First-principles data

- Ba4SrFeRu2O12 (space group P4, No. 75): r2SCAN+U formation energy -2.32 eV/atom
- CaIr2P2 (space group I4/mmm): DFT-r2SCAN formation energy -0.85 eV/atom
- Pt2AlSi3 (space group P-4m2, No. 115): DFT-r2SCAN ratio of the second-greatest to the greatest of the three principal plasma energies 1, share of sunlight that a flat surface absorbs 43 %, transmittance of daylight through a film 10 nm thick 49 %, plasmonic quality −ε1/ε2 at 633 nm 0.35, reflectance at 633 nm 46 %, contrast of the reflectance between polarisations at 633 nm 4 points
- Ba4Sr4PbFe4Hf2O16Br6 (space group P2/m): HSE06 with spin-orbit coupling where it matters, averaged at 300 K, over all directions (remark: without spin-orbit coupling) mean hole mass in HSE06 1.48 mₑ
- BeB2S4 (space group Pc): Boltzmann equation in r2SCAN share of the lattice thermal conductivity that is tunnelling between modes at 300 K by the Boltzmann equation in r2SCAN 0.34 %, ratio of the best direction's lattice thermal conductivity to the worst's at 300 K by the Boltzmann equation in r2SCAN 1.31, lattice thermal conductivity in its worst direction at 300 K by the Boltzmann equation in r2SCAN 37.64 W/(m K), mean width of the phonons, as a share of their frequency, at 300 K by the Boltzmann equation in r2SCAN 0.39 %, mean lattice thermal conductivity in r2SCAN at 300 K 43.1 W/(m K)
- Zn3InPS3 (space group R3m, No. 160), temperature: 300: Boltzmann equation in PET-MAD, on a structure that the potential relaxed and DFT didn't share of the lattice thermal conductivity that is tunnelling between modes at 300 K by the Boltzmann equation in a learned potential 1.00 %, share of the heat-carrying phonons' scattering that is by four-phonon collisions at 300 K by the Boltzmann equation in a learned potential 13.0 %, free path beyond which half of the heat is carried at 300 K by the Boltzmann equation in a learned potential 305.6 nm, lattice thermal conductivity along a at 300 K by the Boltzmann equation in a learned potential 17.91 W/(m K), lattice thermal conductivity along b at 300 K by the Boltzmann equation in a learned potential 17.91 W/(m K), lattice thermal conductivity along c at 300 K by the Boltzmann equation in a learned potential 18.21 W/(m K)
- HgIn2SnP4 (space group I-42m): DFT-HSE06 formation energy -0.18 eV/atom
- ScSbSe (space group P4/nmm): DFT-r2SCAN volume 24.4 Å³/atom
- MgPdO3 (space group R3c, No. 161): Meep, on r2SCAN with the gap of HSE06 wire-grid extinction ratio at 193 nm 6.9 dB, wire-grid transmittance at 193 nm 23 %
- Lu4As3Se (space group Cmmm, No. 65): DFT-PBEsol bulk modulus 88 GPa
- D022 tantalum trialuminide(101) slab (space group I4/mmm, No. 139): DFT-r2SCAN work function 4.39 eV [expt.: TaAl3 (phase not stated): work function 3 eV (1500 K, approximate)]
- Cs2CaH4 (space group I4/mmm, No. 139), wavelength: 248, thickness: 2000, diameter: 50, bias: 3, gap: HSE06, bands: semilocal: AMSET (on r2SCAN's bands) mobility of electrons in the photodiode 61.4 cm²/(V s), mobility of holes in the photodiode 21.4 cm²/(V s)